DFT results

Bi$_{14}$MoO$_{24}$ [P1, triclinic], (112) face, top layer BiO, then Bi$_2$O$_2$ and Bi$_2$O$_4$, from the bulk band edges
functional: HSE
IP: 5.88 eV

Nd$_3$Cu$_4$Ge$_4$ [Immm, orthorhombic], (100) face, top layer Nd$_3$Cu$_4$Ge$_4$, then Nd$_3$Cu$_4$Ge$_4$
functional: r²SCAN
vertical relaxation of surface neodymium (negative towards the centre of the slab): -0.01 Å
vertical relaxation of surface copper (negative towards the centre of the slab): -0.23 Å
vertical relaxation of surface germanium (negative towards the centre of the slab): 0.08 Å

pyrochlore Mn$_2$Sc$_2$O$_7$, neutral O vacancy (V$_\text{O}$), site 48f at 0.34 0.12 0.12, O-rich
functional: r²SCAN+U
ΔM$_{net}$: 2 Bohr magnetons

Li5TaO5 [C2/m], (001) surface, ending in half a plane of Li over Li and O, from the bulk band edges
functional: HSE
CBM depth below vacuum: -0.19 eV